Simulation summary

We ran DFT (PBE) on hexagonal Ni7Cu (space group P-6m2) and found that its D_calc is 8.93 g/cc, its E_hull (compound itself excluded from the hull) is 38 meV atom⁻¹, its E_coh is 4.57 eV/atom and its N(E_F) is 1.57 per eV per atom. We ran r2SCAN meta-GGA on orthorhombic Li2Mn3CuP3 (space group Pmmn) and found that its D_calc is 3.98 g/cc, its E_hull (compound itself excluded from the hull) is 14 meV atom⁻¹ and its E_coh is 3.61 eV/atom. When NaMn2AsTe (space group P4mm) is calculated with r²SCAN+rVV10, the D_calc is 4.29 g/cc and the E_coh is 3.34 eV/atom. We ran r2SCAN meta-GGA on cubic Mn8Ni6Ge3 (space group Pm-3m) and found that its D_calc is 7.03 g/cc, its E_hull (compound itself excluded from the hull) is 406 meV atom⁻¹, its E_coh is 3.72 eV/atom and its N(E_F) is 0.38 per eV per atom.